DFT results

We ran HSE06 on an Au atom occupying a Hf lattice site (Au_Hf) in monoclinic hafnia (P21/c) (net spin moment: 0 μB for charge -3, 1 μB for charge -4) (remark: it has rearranged away from the named sites; one charge is never the lowest (negative U); the host also self-traps holes; such values missed their lab check) and found that its 0 K emission peak width (FWHM) for capture of a VBM hole by the -4 charge state is 0.50 eV.